Computed values

* Si2BP [I-42d]: r²SCAN density 2.67 g cm⁻³, signed distance to the hull of all other phases (positive above) 38 meV/atom, atomisation energy per atom 4.93 eV atom⁻¹
* rhombohedral Na3Li(CN2)2 [R-3]: r²SCAN atomic volume 13.6 Å³/atom
* rhombohedral Tl3GeTe3 [R-3]: r2SCAN+rVV10 density 7.18 g cm⁻³, signed distance to the hull of all other phases (positive above) 33 meV/atom, atomisation energy per atom 2.89 eV atom⁻¹ [experiment: Tl3GeTe3 (P-1): density 7.61 g/cm³ (experimental density, not X-ray)]
* monoclinic Zn2Be11S12 [C2], temperature: 300: Boltzmann equation in r2SCAN average κL at 300 K (BTE, r2SCAN) 22.44 W/mK, r2SCAN phonon thermal conductivity κph in the direction of poorest heat conduction at 300 K 4.37 W/mK, κL,max/κL,min (r2SCAN, 300 K) 7.3, mean fractional phonon linewidth ⟨Γ/ω⟩ at T = 300 K from r²SCAN 0.7 %, relative coherence contribution to the lattice thermal conductivity at 300 K (BTE, r2SCAN) 2.76 %